r2SCAN gives Cs4IrS4 in C2/m (remark: not the ground state) a formation energy of -0.96 eV per atom.

r2SCAN predicts that a sheet of WMo4S10 in Cm (1 layer) (remark: doubtful: it includes the strain energy of another functional's geometry) has a formation energy of -0.98 eV per atom.

PBEsol gives CaPbSn2Te3S in C2/m a formation energy of -0.63 eV per atom.

HSE06 predicts that Cs2AlH4F in P4/mmm has a formation energy of -0.86 eV per atom.

AM05 gives Cd2Ge2PBiAs2 in C2 (remark: doubtful: it includes the strain energy of another functional's geometry) a formation energy of 0.03 eV per atom.

PBEsol gives Sc2Rh3Ga in P-3m1 a formation energy of -0.98 eV per atom.

optB86b-vdW gives InBiSe2 in R3m (remark: doubtful: it includes the strain energy of another functional's geometry) a formation energy of -0.37 eV per atom.

LDA predicts that a nanosheet of HfSn2S6 in P-31m (1 layer) (remark: doubtful: it includes the strain energy of another functional's geometry) has a formation energy of -0.82 eV per atom.

r2SCAN+rVV10 gives ordered Cs0.5Rb1.5CdSn in Pm (remark: doubtful: it includes the strain energy of another functional's geometry) a formation energy of -0.28 eV per atom.

optB88-vdW gives YPd2Sb in P63/mmc (remark: doubtful: it includes the strain energy of another functional's geometry) a formation energy of -0.86 eV per atom.

PET-MAD-S 1.6 (machine-learned potential) gives V5Ru6Zn in Cmmm a formation energy of -0.35 eV per atom.

PET-OMat-S (machine-learned potential) predicts that Sc3RhNi2Ge3 in Amm2 has a formation energy of -0.84 eV per atom.

r2SCAN+SOC gives Sr6Se2Te3S in Cm (remark: doubtful: it includes the strain energy of another functional's geometry) a formation energy of -2.19 eV per atom.

OFR2 predicts that CrRu5Si4 in P4/mmm (remark: not the ground state; doubtful: it includes the strain energy of another functional's geometry) has a formation energy of -0.47 eV per atom.

r2SCAN predicts that Ba3CuIn in C2/m has a formation energy of -0.20 eV per atom.

GAM gives Tl2SeBr6 in I4/m (remark: doubtful: it includes the strain energy of another functional's geometry) a formation energy of -0.59 eV per atom.